DFT results

1. BaCa3Pt6Cu2 in R3m: r²SCAN mean atomic volume 18.7 Å³/atom
2. Be$_2$Mg$_3$Se$_2$Te$_3$ in R3m: r²SCAN mean atomic volume 26.4 Å³/atom
3. TiNi$_5$ in Cmmm, biaxially strained by +0.75% in the (001) plane: r²SCAN+rVV10 mean atomic volume 11.0 Å³/atom
4. HgAt in Fm$\bar{3}$m: PET-MAD-S 1.6 (machine-learned potential) mean atomic volume 36.0 Å³/atom
5. ZrTaPt$_8$ in Cmmm: EAM (force field) mean atomic volume 16.2 Å³/atom
6. YRu in P6$_3$/mmc: r²SCAN mean atomic volume 23.0 Å³/atom
7. Pd$_7$Al in I4/mmm, biaxially strained by +1.6% in the (001) plane: MACE-MPA-0 (machine-learned potential) mean atomic volume 15.3 Å³/atom
8. BaWPO6 in P312: r²SCAN mean atomic volume 13.8 Å³/atom
9. SrCu$_2$O$_2$ in I4$_1$/amd, uniaxial [110] strain of +0.75%: r²SCAN mean atomic volume 14.7 Å³/atom
10. ordered Sn$_{0.5}$Si$_{0.375}$Ge$_{0.125}$ in P3m1, biaxially strained by +0.75% in the (0001) plane: PET-OMAD-S (machine-learned potential) mean atomic volume 27.5 Å³/atom
11. BaSbO$_3$ in Pm$\bar{3}$m, pressurized to 2 GPa: PBEsol mean atomic volume 14.9 Å³/atom
12. Co$_3$AgAu$_3$ in I4mm: EAM (force field) mean atomic volume 14.4 Å³/atom
13. LiAg$_2$BiSe$_4$ in I$\bar{4}$: PET-MAD-S 1.6 (machine-learned potential) mean atomic volume 27.5 Å³/atom
14. RbSeO$_2$F in P2$_1$/m: r²SCAN mean atomic volume 20.1 Å³/atom
15. VFe2 in Fd-3m: PBEsol (remark: doubtful) mean atomic volume 11.2 Å³/atom
16. Rh4Zn3Sn in I4/mmm: HSE06 mean atomic volume 14.1 Å³/atom